First-principles data

CHGNet 0.3.0 (machine-learned potential) predicts that tetragonal Ta4N5 in I4/m, tetragonal (-4.5% uniaxial strain along [100]) has a strain energy of 10.63 meV atom⁻¹ and a uniaxial stress σ (positive in tension) of -7.246 GPa. OFR2 gives triclinic C20H20AsF6O4S12 in P-1, triclinic (at 2 GPa) a calculated E_g of 0.00 eV. SOGGA11 predicts that orthorhombic Ti5Ga in Cmmm, orthorhombic (on the lattice of Ti5Sn) has a near-Fermi-level density of states (DOS, window half-width ≈ 0.2 eV) of 1.527 states/eV per atom. DFT (r2SCAN) predicts that orthorhombic TiNbRu2Co2 in Imm2, orthorhombic (+0.75% biaxial strain in the (010) plane) has a lattice parameter along the a axis of 4.808 Å, a b-axis length of 4.946 Å, a lattice parameter c of 6.974 Å, a crystal density of 9.227 g cm⁻³, a mean distance to the closest neighbouring atom of 2.552 Å and a minimum distance from Ti to its nearest neighbors of 2.808 Å. DFT-PBEsol gives orthorhombic Sc2AlN3 in Cmc21, orthorhombic a compression modulus of 170 GPa. TPSS predicts that hexagonal FeCoSi in P63/mmc, hexagonal has a net magnetic moment μ of 0.79 Bohr magnetons per atom. DFT-PBEsol predicts that monoclinic Rb4TeSSe4 in Cm, monoclinic (+0.8% biaxial strain in the (100) plane) has a calculated E_g of 0.76 eV. PET-OMat-S (machine-learned potential) predicts that orthorhombic FeCo4Cu3 in Pmmm, orthorhombic (+1% biaxial strain in the (100) plane) has an atomic volume of 11.4 Å3/atom.